amorphous SiOC (9 at.% C, no H, modeled as Si42C10O64), reaction Si-O + NH3 → Si-NH2 + H-O of one molecule with one Si-O bond, one bond chosen as representative, 1.61 Å long, coordination 4 O at the attacked Si and 2 Si at the leaving O, angle at that O 129° | r²SCAN+rVV10 (remark: barely checked against measurements; the glass is a bond-switching model; probably about 0.2 eV too low, to judge by coupled cluster on molecules; the attacked bond doesn't fully break) | TS energy (relative to the isolated molecule and bare glass): 1.68 eV | activation energy Ea from the lowest-energy pre-reaction state at the bond: 2.13 eV
diamond cubic Si (Fd-3m), vacancy of Si next to interstitial H, charge 0, Cs symmetry, local vibrational mode: the highest of 3, mainly a stretch of Si-H | RPBE at r²SCAN's lattice | harmonic vibrational frequency (64-site supercell, single k-point): 2057 cm^-1